Calculated properties

[rev-vdW-DF2] pristine Mo(110) slab, band of the rock of CH3 bonded to C (mixed with the torsion of CH3 bonded to C; skeletal bend at CH bonded to two C and N; the 8th highest in wavenumber of 8 such; one mode per cell) at the reacting site after the step SiH3(NiPr2) → SiH3* + NiPr2*, 1.1 nm² cell (remark: not checked against measurements; the product may have lower forms): IR intensity per cell with the field normal to the surface = 0.0 km/mol
[LAK on r2SCAN geometries] amorphous phase of In-Ga-Zn-O with 3:1:1 cation stoichiometry, Zn atom (bonded to 4 O; to 5 O without the defect; 3.49 Å from the defect) at interstitial H (charge +1; as a hydroxyl; nearest metals In at 2.4 Å, Zn at 2.5 Å, Zn at 2.6 Å, In at 2.6 Å and In at 2.6 Å) (remark: such values missed their lab check; a learned potential made the glass): C_Q (e²qQ/h) of ⁶⁷Zn = 18.5 MHz
[DFT (r2SCAN)] amorphous In-Ga-Zn oxide (In:Ga:Zn = 3:2:1), O atom (bonded to 1 Ga and 2 Zn; to 1 Ga and 3 Zn without the defect; 2.61 Å from the defect) at interstitial H (charge -1; as H on metal; nearest metals Zn at 1.6 Å, In at 1.9 Å, In at 2.8 Å, Ga at 3.1 Å and In at 3.4 Å) (remark: such values missed their lab check; a learned potential made the glass; usually not the lowest form at this charge; includes a lasting rearrangement of the glass): C_Q(¹⁷O) = 4.00 MHz, electric field gradient asymmetry parameter = 0.79
[HISS] regular Si-Si bond with added H and OH near the interface of SiO2 on Si(001) (model 3), 1.6 Å into the Si from interface 1 (remark: one site in one model; shallow levels aren't counted; a lower structure may be missing; its depth differs with its charge): equilibrium charge state at EF = E_VBM of Si = 2 e, equilibrium charge state at EF = EC in Si = 0.00 e
[LAK on r2SCAN geometries] amorphous gallium zinc oxide with an atomic Ga:Zn ratio of 1:2, Ga atom (bonded to 4 O; 3.92 Å from the defect) at an O vacancy holding one H (charge +1; as H on metal; the missing O was bonded to 1 Ga and 3 Zn; nearest metals Ga at 1.8 Å, Zn at 2.3 Å, Zn at 2.4 Å, Zn at 2.5 Å and Zn at 3.6 Å) (remark: such values missed their lab check; a learned potential made the glass): ⁷¹Ga C_Q = -9.7 MHz
[DFT (PBEsol)] Al2Ti (space group Cmmm), antisite disorder, long-range order parameter -0.01, where 1 is ordered and 0 random, begun with parallel moments (remark: relaxed without spin): average local moment magnitude = 0.00 Bohr magnetons, maximum absolute atomic magnetic moment = 0.02 Bohr magnetons
[CCSD(T)//ωB97X-D3(BJ)] the gas-phase dissociative ionization e⁻ + SnMe3(SMe) → SnMe3 + SMe⁺ (rearranged) + 2 e⁻ (remark: not checked against measurements): thermochemical threshold at 0 K = 11.01 eV
[PBEsol on HSE06 geometries] bixbyite In2O3, defect pair of F at an interstitial site and Mg incorporated on the In sublattice, charge -1, spin 1/2, on the In site with 6 O at a mean 2.18 Å, about C1 symmetry, nucleus: In with 6 O at 2.12 to 2.25 Å, 3.52 Å from the atom with the most spin (remark: a lower, rearranged state exists; the isotropic part lacks core polarization): ¹¹⁵In isotropic hyperfine constant = -25.4 MHz, axial component of the ¹¹⁵In hyperfine tensor, (A∥ − a_iso)/2 = 0.66 MHz
[optB88-vdW on rev-vdW-DF2 geometries] uncoated RuO2(110) substrate, ordered monolayer of the sulfonic acid C4H10O3S (R-SO3H → RSO3* + H*, R = butyl, H* on a surface anion), 3.4 molecules per nm², 2 per cell (remark: not checked against measurements; r2SCAN+rVV10's magnetism here may be an artefact; noisy by about 0.05 eV): φ (uncoated substrate) = 5.76 eV
[DFT (LDA)] antipolar orthorhombic (Pbca) ZrO2 co-doped with 6.25 cat.% La and 6.25 cat.% V, stress-free, one quasi-random Zr28La2V2O64 cell (remark: not checked against measurements): minimum pseudocubic lattice parameter = 5.008 Å, intermediate pseudocubic lattice parameter = 5.051 Å, largest of the three pseudocubic cell lengths = 5.214 Å
[r2SCAN+rVV10] S adsorbed on clean W(110), coverage 1.2 nm⁻², reaction H2S(g) → S(surface) + H2(g), 0.85 nm² cell (remark: this method missed its lab check): coverage-averaged reaction energy, 0 → this coverage = -3.28 eV
[ωB97M-V//ωB97X-D3(BJ)] gas-phase conversion of Nb(NH2)F4 to Nb(NH2)2F3 via protonolysis by NH3 with release of HF: Eckart tunneling correction factor for the highest transition state at 100 °C = 1, Eckart tunneling correction factor for the highest transition state at 200 °C = 1, Eckart tunneling correction factor for the highest transition state at 300 °C = 1, Eckart tunneling correction factor for the highest transition state at 400 °C = 1
[HSE06 on r2SCAN+rVV10 geometries] perovskite BaTiO3/CaTiO3 (110) superlattice, 1 and 1 cation planes in turn, stress-free, space group Amm2 (remark: not checked against measurements; functionals give different forms of the perovskite cell): computed band-gap energy = 3.6 eV
[hybrid DFT (HSE06)] GaAs, defect pair of Si incorporated on the Ga sublattice and O incorporated on the As sublattice, charge +1, spin 1/2, about C1 symmetry, nucleus: Ga with 3 As at 2.45 to 2.48 Å, with the most spin (remark: this charge is never the stable one; the isotropic part lacks core polarization): ⁶⁹Ga isotropic hyperfine coupling = 1725 MHz, anisotropic part (A∥ − a_iso)/2 of the ⁶⁹Ga hyperfine interaction = 75.9 MHz
[DFT (r2SCAN)] Sn-doped InAlP2 (P-4m2, 1.4×10²¹ cm⁻³, 12.5% of In sites substituted), ordered alloy, periodic array of neutral dopants, at the undoped r2SCAN lattice (remark: not checked against measurements; rough, as the carriers share unlike valleys): average linear lattice strain if the cell were allowed to relax = 0.110 %, relative c-axis expansion expected on cell optimization = 0.591 %, basal-plane strain upon cell relaxation = -0.130 %, dopant lattice expansion coefficient β = (Δa/a)/N = 0.81 Å3, computed change in Eg due only to the lattice strain from the dopants = -0.019 eV
[HSE06 at r2SCAN's lattice] 4H-SiC (space group P6_3mc, #186), defect pair of F at an interstitial site and Sc incorporated on the Si sublattice, 4H polytype, charge 0, C1 symmetry, local vibrational mode: the only one, mainly a stretch of C-F: harmonic vibrational wavenumber = 1087 cm-1